## Bi2CrY6 [P-62m]
r2SCAN+rVV10 results
net magnetization: 0.09 μB/atom

## NiPd6Ag2 [Fmmm]
DFT (r2SCAN) results
net magnetization: 0.22 μB/atom

## Cs7Cu6F19 [P21/c]
DFT (r2SCAN) results
net magnetization: 0.00 μB/atom

## F6PdTi [R-3]
DFT (r2SCAN) results
net magnetization: 0.00 μB/atom

## Mo2CrPd8 [C2/m]
DFT (r2SCAN) results
net magnetization: 0.00 μB/atom

## CoIrMn6 [Cmmm]
DFT (r2SCAN) results
net magnetization: 1.06 μB/atom

## MnAm2SbO7 [Imma]
r2SCAN+U results
net magnetization: 1.45 μB/atom

## Na2O6RuTl3 [C2/m]
DFT (r2SCAN) results
net magnetization: 0.10 μB/atom

## Co5FeS8 [F-43m]
DFT (r2SCAN) results
net magnetization: 0.07 μB/atom

## Al5AuFe4 [P4/mmm]
DFT (r2SCAN) results
net magnetization: 0.00 μB/atom

## Rb2RuO4 (rubidium ruthenate) [Pnma]
DFT (r2SCAN) results
net magnetization: 0.00 μB/atom

## CuMoTi4 [P4/mmm]
DFT (r2SCAN) results
net magnetization: 0.17 μB/atom

## Cu2F8PbRb [I-4]
DFT (r2SCAN) results
net magnetization: 0.08 μB/atom

## CaO4Y [Cm]
DFT (r2SCAN) results
net magnetization: 0.00 μB/atom

## MgTi2V [P4/mmm]
DFT (r2SCAN) results
net magnetization: 0.28 μB/atom

## CoNiTaZn [F-43m]
DFT (r2SCAN) results
net magnetization: 0.50 μB/atom

## GaNbTi2 [P4/mmm]
DFT (r2SCAN) results
net magnetization: 0.00 μB/atom

## I4PtSr4 [C2/m]
r2SCAN+rVV10 results
net magnetization: 0.00 μB/atom

## B4CuO10Y2 [P21/c]
r2SCAN+U results
net magnetization: 0.06 μB/atom

## CoMgNi14 [Amm2]
DFT (r2SCAN) results
net magnetization: 0.69 μB/atom

## UNiC2 [P4/nmm]
DFT (r2SCAN) results
net magnetization: 0.46 μB/atom

## AgBr5CuRb2 [Cmc21]
r2SCAN+U+rVV10 results
net magnetization: 0.00 μB/atom

## CeCl8InK2 [P2/m]
r2SCAN+U results
net magnetization: 0.08 μB/atom

## Ba5SnZn2 [I4/mcm]
DFT (r2SCAN) results
net magnetization: 0.09 μB/atom

## ScCrI6 [P-31m]
r2SCAN+U+rVV10 results
net magnetization: 0.00 μB/atom

## Ca3CuON2 [P4/mmm]
DFT (r2SCAN) results
net magnetization: 0.00 μB/atom

## AlF6Zn [R-3]
DFT (r2SCAN) results
net magnetization: 0.12 μB/atom

## Mn5RbS8 [P1]
DFT (r2SCAN) results
net magnetization: 0.29 μB/atom

## CaCl2EuH2O2 [P3m1]
DFT (r2SCAN) results
net magnetization: 0.88 μB/atom

## Pd2PtSc5 [I4/mcm]
DFT (r2SCAN) results
net magnetization: 0.06 μB/atom

## As2CuLa2O2Ti [P-4m2]
DFT (r2SCAN) results
net magnetization: 0.00 μB/atom

## IrTeY4 [Pnma]
DFT (r2SCAN) results
net magnetization: 0.07 μB/atom